CsY5S8 [C2/m] / HSE06 / calculated energy band gap 3.15 eV
ordered K0.5Rb2.5AgBr2 [C2/m] / r2SCAN (remark: doubtful) / hole effective mass (harmonic mean over directions) 1.596 m0
BiAsSe2Te [R-3m] / mBEEF / electron effective mass 0.14 m0
TiFe2CoNi [P4mm] / PET-OMat-S (machine-learned potential) / lowest ω_opt(Γ) (< 0 if imaginary) 77.42 cm⁻¹
Ca2MgNi4Al3 [P-4m2] / r2SCAN / unit cell dimension a 4.226 Å / c lattice constant 9.635 Å / theoretical density 4.054 g cm⁻³ / ⟨dNN⟩ 2.550 Å
cadmium metatitanate [Pna21], -2.25% biaxial strain parallel to (010), zero out-of-plane strain / PET-OMat-S (machine-learned potential) / strain energy 12.08 meV/atom / average of the two in-plane principal stresses (tension taken as positive) -7.561 GPa
Sr4Sn3O10 [I4/mmm] / rigid-ion Morse (force field) / cell volume per atom 14.1 A^3/atom
CoRuNi2Si4 [P4mm] / PBEsol / theoretical density 6.937 g cm⁻³ / ⟨dNN⟩ 2.334 Å / unit cell dimension a 3.092 Å / c lattice constant 9.761 Å / average distance from the Ru site to its 10 nearest neighbors 2.591 Å